Calculated properties

With r2SCAN with HSE06 band edges, we obtain for the Mn interstitial (Mn_i) in MgO (magnesia) (remark: a lower state may be missing; such peaks were too low in GaN) an emission peak energy for radiative electron capture in charge state +2 of 1.67 eV.
With scalar-relativistic PBE0, we obtain for an isolated neutral Mg–Sr atom pair (energies in the center-of-mass system, classical scattering by the repulsive branch of the lowest state identified) (remark: not checked against measurements) a momentum-transfer cross section at 100 eV of 3.80 Å², a momentum-transfer cross section at 300 eV of 2.03 Å², a momentum-transfer cross section at 1000 eV of 0.982 Å² and a momentum-transfer cross section at 3000 eV of 0.448 Å².